Computed values

Calculations on a C atom (in C10H26MoN3O; bonded to 3 H and N; one of 2 alike) of the adsorbed product of the step O-Mo(NtBu)2(NMe2)* + H2O → O-Mo(NtBu)(NHtBu)(NMe2)(OH)* (earlier: Mo(NtBu)2(NMe2)2 binds at O-H and loses NMe2 as HNMe2) on OH-terminated α-cristobalite SiO$_{2}$(101) bearing 4.9 single Si–OH groups per square nanometer (0.61 nm⁻² coverage) with PBEsol ΔSCF on r2SCAN+rVV10 geometries (remark: its lab check passed, but had no case like this; the product may have lower forms) yield a core-level C 1s binding energy (from the vacuum level of the adsorbate-free surface, calibrated to one measured line) of 291.10 eV. Calculations on a C atom (bonded to 3 H and N; one of 8 alike) of intact adsorbed Sn(NMe2)4 on fluorinated m-HfO$_{2}$(-111) at a coverage of 18.3 F atoms nm⁻² (0.76 nm⁻² coverage) with HSE06 ΔSCF on r2SCAN+rVV10 geometries (remark: its lab check passed, but had no case like this; the surface is metastable, as it has a lower form; a bond of the surface opens) yield a core-level C 1s binding energy (from the vacuum level of the adsorbate-free surface, calibrated to one measured line) of 292.68 eV.